Simulation summary

Within HSE06 on r2SCAN geometries, an O atom (bonded to 2 Ga and 1 Zn; 3.85 Å from the defect) at an O vacancy (charge +2; the missing O was bonded to 2 Ga and 1 Zn; nearest metals Ga at 1.9 Å, Ga at 2.2 Å, Zn at 2.5 Å, Ga at 3.4 Å and Ga at 3.5 Å) in amorphous gallium-zinc oxide (2:1 Ga:Zn) (remark: such values missed their lab check; a learned potential made the glass) is found to have a ¹⁷O C_Q of 5.35 MHz.
Within LAK on r2SCAN geometries, an O atom (bonded to 2 In and 1 Ga; 2.93 Å from the defect) at an O vacancy with two H 3.5 and 4.1 Å away (charge 0; as two H on metals; the missing O was bonded to 1 In and 2 Ga; the metals nearest to the vacant site are Ga at 2.0 Å, In at 2.0 Å, Ga at 2.3 Å, In at 3.0 Å and In at 3.5 Å) in amorphous In-Ga oxide (In:Ga = 1:2) (remark: such values missed their lab check; a learned potential made the glass) is found to have a ¹⁷O C_Q of 5.96 MHz.